formula; symmetry; case; functional; remark; result
MnCo2Ge; Fm-3m, #225; Pd_Ge, 1 in 8; r²SCAN; doubtful: it includes the strain energy of another functional's geometry; ΔE_sub 2.3 eV
In6P2As3Sb; P3m1; -; BEEF-vdW; -; density of electronic states g(E) within roughly 0.4 eV on either side of the Fermi level 0.476 states/eV per atom